Calculations on the AgCuO4Sr2(100) surface (P4/mmm) (outermost layer half a plane of SrAg, subsurface 2 O) with r²SCAN yield a γ_surf of 1.5 J/m^2.
Calculations on the P3SSc4(110) surface (Cmmm) (outermost layer half a plane of PS, subsurface 2 Sc) with r²SCAN yield a γ_surf of 1.7 J/m^2.